Computed values

BaPd8P2 in C2/m by r2SCAN => interband ε2 (0.5 eV) 58, interband ε2 (0.75 eV) 41, interband ε2 (1 eV) 33, interband ε2 (1.25 eV) 27, interband ε2 (1.5 eV) 24, interband ε2 (2 eV) 19
ZrRh2Si2 in I4/mmm by r2SCAN => shear modulus 104 GPa, Young's modulus 266 GPa, Poisson ratio 0.28, density 7.71 g/cm³, hydrostatic bulk modulus 203 GPa, universal anisotropy index 0.20
Y2Zn2Sn in P4/mbm by r2SCAN => unscreened plasma energy of free electrons 2.86 eV, least unscreened plasma energy over polarisations 2.81 eV, lowest plasmon 13.70 eV, sunlight absorbed by an opaque piece 44 %, daylight through a 10 nm film 21 %, width of hyperbolic range 0.00 eV
La21Cr8C12Sb7 in Fm-3m by r2SCAN => nearest neighbours (Cr–C) 1.96 Å, nearest neighbours (La–C) 2.56 Å, nearest neighbours (La–Sb) 3.39 Å
Y3Pt in Pnma by r2SCAN => mean Bader basin volume (Y) 23.8 Å³, mean Bader basin volume (Pt) 40.8 Å³
Cs2(O2)Cl in C2/m by r2SCAN+rVV10 => nearest neighbours (O–O) 1.33 Å, nearest neighbours (Cs–O) 3.09 Å, nearest neighbours (Cs–Cl) 3.40 Å
Sc2Pd9Cu in P4/mmm by r2SCAN => quadrupole coupling size (Cu) 2.45 MHz, highest NQR line (Cu) 1.23 MHz
CoNiIrGa in F-43m by r2SCAN => interband ε2 (3 eV) 15, interband ε2 (5 eV) 7.2